Calculated properties

r²SCAN gives Zr impurity at the Σ9 (221)[1-10] symmetric tilt grain boundary in face-centered cubic Cu (one impurity atom per 0.77 nm²) (remark: not checked against measurements) a free-surface segregation energy, ΔE_seg^FS, relative to substitutional solute in bulk Cu, with the solute where cleavage leaves it (negative = segregation favored) of -0.26 eV.

r²SCAN predicts that Mn segregant at the Ta-terminated Cu(111)/WC-type TaN(0001) coincidence interface (solute coverage 1 atom per 0.66 nm², 4:3 coincidence cell, 30° rotation, TaN strained -0.6% and -0.6%) (remark: not checked against measurements; an idealized interface, with no sites tried inside the TaN; the host has moments that may be an artifact; the conductor would break within itself first) has a surface segregation energy E_seg^surf relative to substitution in bulk Cu, solute on the Cu fracture surface (negative if bound) of -0.13 eV.

r²SCAN predicts that Co at the Cu(111)/TiN(111) coincidence interface with N-terminated TiN (solute coverage 1 atom per 0.66 nm², 4:3 coincidence cell, 30° rotation, TiN strained -2.4% and -2.4%) (remark: not checked against measurements; an idealized interface, with no sites tried inside the TiN) has a free-surface segregation energy, solute on the TiN fracture surface, referenced to a substitutional site in bulk copper (negative if bound) of -1.18 eV.